Computed values

We ran DFT (r2SCAN) on Ta2Pt3S8 (space group Pbam) and found that its ΔE_hull is 0.0 meV/atom, its cohesive energy Ec is 5.23 eV atom⁻¹, its theoretical density is 7.44 g/cm3 and its E_form (SOC) is -0.866 eV atom⁻¹.
We ran r²SCAN+rVV10 on a small hole polaron in ordered Hg0.75Cd0.25S (space group No. 31) (remark: no self-trapped carrier was found) and found that its trapping energy is 0.00 eV.
When the (10-11) surface plane of Sr-Ca-Bi compound SrCa2Bi2 (space group No. 164) (top layer Ca, then Bi, from the bulk band edges) is calculated with r²SCAN+rVV10, the EA is 1.99 eV.
We ran r²SCAN+rVV10 on As3Bi4S (1 0 -1) (space group No. 6) (top layer 2 As, then 2 Bi) and found that its electron work function is 4.00 eV.
We ran hybrid DFT (HSE06) on Ge on Si's site next to Sn on Si's site in α-quartz SiO2 (space group P3221) (remark: the host may rearrange around Ge_Si–Sn_Si(-2); a lower state of Ge_Si–Sn_Si(-2) may be missing) and found that its binding energy for (Ge_Si-Sn_Si)^-2 formed from Ge_Si^-1 + Sn_Si^-1 (energy cost of separating the pair) is 0.86 eV.
When the (1 0 1) surface plane of tristrontium silicate (Sr3SiO5) (space group No. 140) (top layer a half-occupied layer of O, then O and Sr) is calculated with DFT (r2SCAN), the E_surf is 1.02 J/m^2.
When the (0 0 1) surface plane of Ba-Zn-Al compound BaZn2Al2 (space group No. 139) (top layer Ba, then Zn and, on the other side, top layer Zn, then 2 Al) is calculated with DFT (r2SCAN), the mean specific surface energy is 0.95 J/m^2 and the mean tensile surface stress averaged over in-plane directions is 0.6 N/m.
We ran hybrid DFT (HSE06) on InRhF6 (space group C2/m) and found that its calculated Eg (1L) is 4.00 eV.
When the (100) surface of La2MnAgAs2O2 (space group P-4m2) (ending in LaAgAsO over LaMnAsO and, on the other side, ending in LaMnAsO over LaAgAsO) is calculated with DFT (r2SCAN), the mean specific surface energy is 1.00 J/m^2 and the mean tensile surface stress averaged over in-plane directions is 0.2 N/m.
We ran hybrid DFT (HSE06) on the (0001) surface plane of molybdenum trifluoride (MoF3) (space group No. 167) (top layer a half-occupied layer of F, then Mo, from the bulk band edges) and found that its ionization potential (IP) is 7.64 eV.
We ran DFT (r2SCAN) on As8Au3Nd10O10 (2 1 3) (space group No. 87) (top layer Au, then As and, on the other side, top layer As, then As and 5 O) and found that its mean specific surface energy is 0.84 J/m^2 and its mean tensile surface stress averaged over in-plane directions is 1.5 N/m.
When the (121) surface of Sr3MgGe2 (space group Ibam) (ending in Sr over Sr) is calculated with DFT (r2SCAN), the calculated electronic band gap of the surface is 0.36 eV.
When antisite sulfur on the tungsten sublattice (S_W) in tungstenite (tungsten disulphide) (space group No. 194) is calculated with hybrid DFT (HSE06), the (0/-1) acceptor level above the valence band is 0.93 eV and the (0/-1) acceptor level below the conduction band is 0.66 eV.
When the copper self-interstitial (Cu_i) in calcium copper oxide CaCu2O4 (space group No. 88) is calculated with r²SCAN with HSE06 band edges, the number of unpaired spins in charge state +3 is 0.00, the number of unpaired spins in charge state +2 is 1, the number of unpaired spins in charge state +1 is 0.00 and the number of unpaired spins in charge state 0 is 1.
We ran r²SCAN+rVV10 with HSE06 band edges on interstitial H in RbSb2 (space group C2/m) and found that its (+1/-1) transition level above the valence band is 0.51 eV and its (+1/-1) transition level below the conduction band is 0.37 eV.
We ran DFT (r2SCAN) on a neutral calcium vacancy (V_Ca) in calcium zinc silicide CaZn2Si2 (space group No. 139) (calcium-rich environment) and found that its E_form is 2.24 eV.